First-principles data

harmonic transition-state theory on rev-vdW-DF2 predicts that the reaction Hf(N(CH3)2)3(NH)* → Hf(HN(CH3)2)(N(CH3)2)2N* on Hf/N-terminated HfN(100) (remark: this method missed its lab check on barriers) has a log10 of the rate constant of the forward reaction in s⁻¹ at 200 °C of -5.7, a log10 of the rate constant of the forward reaction in s⁻¹ at 300 °C of -2.7, a log10 of the rate constant of the forward reaction in s⁻¹ at 400 °C of -0.6 and a log10(k_−1/s⁻¹), reverse step, T = 300 °C of 5.6.
harmonic transition-state theory on r2SCAN+rVV10//rev-vdW-DF2 gives the reaction Ir(cod)(Cp)* → Ir(cyclo[CCH2CH2CHCHCH2CH2CH])(Cp)* + H* on Ir(211) precovered with 7.7 O per nm² (1.82 nm² cell, cod: 1,5-cyclooctadiene) (remark: the same calculation in rev-vdW-DF2 missed its lab check on clean surfaces' barriers; the barrier may be too high, as the path starts above the reactants' lowest state; the barrier may be too low, as DFT didn't follow the whole path; DFT didn't follow the whole path; may be too fast, as any rise to the separated fragments isn't counted) a log10 of the rate constant of the forward reaction in s⁻¹ at 200 °C of -0.7, a log10 of the rate constant of the forward reaction in s⁻¹ at 300 °C of 1.6 and a log10 of the rate constant of the forward reaction in s⁻¹ at 400 °C of 3.3.
harmonic transition-state theory on r2SCAN+rVV10//rev-vdW-DF2 predicts that the reaction cyclo[C(CH3)(SiI3)CHCHCHCH]* → (MeCp)* + SiI3* on Si-terminated HfSi(210) (axes b < c < a) (remark: the same calculation in rev-vdW-DF2 missed its lab check on barriers; an adsorbate has partly split; it probably has a faster way to split; further bonds break past the saddle) has a log10 of the rate constant of the forward reaction in s⁻¹ at 200 °C of 7.4, a log10 of the rate constant of the forward reaction in s⁻¹ at 300 °C of 8.5, a log10 of the rate constant of the forward reaction in s⁻¹ at 400 °C of 9.3 and a lg(k_rev/s⁻¹) at 300 °C, site-normalised, unit coverages of -7.4.
harmonic transition-state theory on RPBE//rev-vdW-DF2 gives the reaction Al(N(CH3)2)(hfac)* → Al(hfac)* + N(CH3)2* on Al/Cu-terminated θ-CuAl2(101) (hfac: hexafluoroacetylacetonate) a log10 of the rate constant of the forward reaction in s⁻¹ at 200 °C of 3.6, a log10 of the rate constant of the forward reaction in s⁻¹ at 300 °C of 5.3, a log10 of the rate constant of the forward reaction in s⁻¹ at 400 °C of 6.6 and a lg(k_rev/s⁻¹) at 300 °C, site-normalised, unit coverages of 9.7.
harmonic transition-state theory on rev-vdW-DF2 predicts that the reaction SiFI3* → SiFI2* + I* on Mo/Si-terminated tetragonal MoSi2(110) (remark: this method missed its lab check on barriers; it probably has a faster way to split) has a log10 of the rate constant of the forward reaction in s⁻¹ at 200 °C of 10.2, a log10 of the rate constant of the forward reaction in s⁻¹ at 300 °C of 10.6, a log10 of the rate constant of the forward reaction in s⁻¹ at 400 °C of 10.9, a lg(k_rev/s⁻¹) at 300 °C, site-normalised, unit coverages of 4.0 and a log10 of the reactive sticking probability at 300 °C of 0.0.
harmonic transition-state theory on optB88-vdW//rev-vdW-DF2 gives the reaction H2O2* → OOH* + H* on Rh(111) precovered with 1.9 acac per nm² (1.57 nm² cell, acac: acetylacetonate) (remark: the same calculation in rev-vdW-DF2 missed its lab check on clean surfaces' barriers; an adsorbed state may be short-lived; only an estimate, as no saddle converged; may be too fast, as any rise to the separated fragments isn't counted; a reactant or product has no intact minimum; further bonds break past the saddle) a log10 of the rate constant of the forward reaction in s⁻¹ at 200 °C of 8.7, a log10 of the rate constant of the forward reaction in s⁻¹ at 300 °C of 9.5 and a log10 of the rate constant of the forward reaction in s⁻¹ at 400 °C of 10.0.
harmonic transition-state theory on rev-vdW-DF2 predicts that the fragmentation of adsorbed Al(CH3)Cl into AlCl and CH3 adspecies on Al-terminated Ni2Al3(10-11) (remark: this method missed its lab check on barriers; the barrier may be too low, as DFT didn't follow the whole path) has a log10 of the rate constant of the forward reaction in s⁻¹ at 200 °C of 8.0, a log10 of the rate constant of the forward reaction in s⁻¹ at 300 °C of 8.7, a log10 of the rate constant of the forward reaction in s⁻¹ at 400 °C of 9.3 and a lg(k_rev/s⁻¹) at 300 °C, site-normalised, unit coverages of 5.5.
harmonic transition-state theory on rev-vdW-DF2 gives CHOH* → HCO* + H* on Si/Ti-terminated Ti5Si3(0001) (remark: this method missed its lab check on barriers; the program warned about an electronic state) a log10 of the rate constant of the forward reaction in s⁻¹ at 200 °C of 9.0, a log10 of the rate constant of the forward reaction in s⁻¹ at 300 °C of 9.8, a log10 of the rate constant of the forward reaction in s⁻¹ at 400 °C of 10.3 and a lg(k_rev/s⁻¹) at 300 °C, site-normalised, unit coverages of -11.3.
harmonic transition-state theory on r2SCAN+rVV10//rev-vdW-DF2 predicts that the reaction AlH3(N(CH3)3)* → AlH3* + N(CH3)3* on Al-terminated RuAl(100) precovered with 2.5 (EtCp) per nm² (A = 1.61 nm²) (remark: the same calculation in rev-vdW-DF2 missed its lab check on clean surfaces' barriers; the layer rearranges into a higher form than its reference, and a lower one may exist; the barrier may be too high, as the path starts above the reactants' lowest state; the search may have missed a lower arrangement of the layer; only an estimate, as no saddle converged; may be too fast, as any rise to the separated fragments isn't counted) has a log10 of the rate constant of the forward reaction in s⁻¹ at 200 °C of 7.0, a log10 of the rate constant of the forward reaction in s⁻¹ at 300 °C of 8.2 and a log10 of the rate constant of the forward reaction in s⁻¹ at 400 °C of 9.0.
harmonic transition-state theory on rev-vdW-DF2 gives TiI4* → TiI3* + I* on Si-terminated C54-TiSi2(111) with preadsorbed CH3 at 8.8 nm⁻² (A = 1.36 nm²) (remark: this method missed its lab check on clean surfaces' barriers; the surface itself rearranges; the layer rearranges into a higher form than its reference, and a lower one may exist; may include a further rebuilding of the surface; may be too fast, as any rise to the separated fragments isn't counted) a log10 of the rate constant of the forward reaction in s⁻¹ at 200 °C of -2.7, a log10 of the rate constant of the forward reaction in s⁻¹ at 300 °C of -0.1, a log10 of the rate constant of the forward reaction in s⁻¹ at 400 °C of 1.7 and a decadic logarithm of the reactive sticking coefficient at 300 °C in the absence of blocking by the layer of -12.3.
harmonic transition-state theory on rev-vdW-DF2 gives the reaction Si2H6* → 2 SiH3* on Ni-terminated δ-Ni2Si(100) (axes b < a < c) precovered with 2.9 PF3 per nm² (A = 1.05 nm²) (remark: this method missed its lab check on clean surfaces' barriers; the layer rearranges into a higher form than its reference, and a lower one may exist; it may split as it lands; the barrier may be too high, as the path starts above the reactants' lowest state; the saddle has no imaginary mode on a rigid slab; the barrier may be too low, as DFT didn't follow the whole path; an earlier saddle may be higher) a log10 of the rate constant of the forward reaction in s⁻¹ at 200 °C of 3.2, a log10 of the rate constant of the forward reaction in s⁻¹ at 300 °C of 4.9 and a log10 of the rate constant of the forward reaction in s⁻¹ at 400 °C of 6.1.
harmonic transition-state theory on RPBE//rev-vdW-DF2 gives F transfer from adsorbed SiF3N(CH3)2 to the Ni/Si-terminated NiSi(010) surface (unit cell with b < a < c) to give SiF2N(CH3)2* and F* (remark: the reactant is unbound in this method, so this means little) a log10 of the rate constant of the forward reaction in s⁻¹ at 200 °C of 5.5, a log10 of the rate constant of the forward reaction in s⁻¹ at 300 °C of 6.6 and a log10 of the rate constant of the forward reaction in s⁻¹ at 400 °C of 7.3.